tetragonal Zr5TaRu4 (P4/mmm, tetragonal)
functional: r²SCAN
elastic constant C11: 330 GPa
elastic constant C12: 106 GPa
elastic constant C13: 111 GPa
elastic constant C33: 287 GPa
elastic constant C44: 73.1 GPa
elastic constant C66: 66.8 GPa